DFT results

When CaPt3O6 in Cmmm is calculated with r2SCAN, quasi-harmonic to first order, the mean Grüneisen parameter at 300 K by r2SCAN is 1.23, the thermal pressure coefficient at 300 K by r2SCAN is 3.15 MPa/K, the thermal expansion along a at 300 K by r2SCAN is 4.9 10⁻⁶/K, the thermal expansion along b at 300 K by r2SCAN is 5.6 10⁻⁶/K and the thermal expansion along c at 300 K by r2SCAN is 5.2 10⁻⁶/K.
We ran r2SCAN, quasi-harmonic to first order on tetragonal PdZnO2 in #131 and found that its mean Grüneisen parameter at 300 K by r2SCAN is 0.66 and its thermal pressure coefficient at 300 K by r2SCAN is 1.75 MPa/K.
When hexagonal RhBO3 in #176 is calculated with r2SCAN, quasi-harmonic to first order, the mean Grüneisen parameter at 300 K by r2SCAN is 0.54 and the thermal pressure coefficient at 300 K by r2SCAN is 1.32 MPa/K.